First-principles data

rock-salt LaTe in Fm-3m, No. 225 (biaxial ε∥ = -3%, (111) plane) was studied in GGA-PBEsol, where its room-temperature resistivity equals 20.4 uOhm cm. Experiment gives unstrained LaTe (NaCl type, Fm-3m) a resistivity of 50 μΩ cm. AlB2 in P6/mmm was studied in r²SCAN, where its room-temperature resistivity equals 4.0 uOhm cm. Within r²SCAN, fluorite-type NbH2 in Fm-3m (-1.2% uniaxial strain along [001]) is found to have a room-temperature resistivity of 13.2 uOhm cm. Within r²SCAN, MoP in P-6m2 (+1.5% uniaxial strain along [1-100]) is found to have a room-temperature resistivity of 11.5 uOhm cm.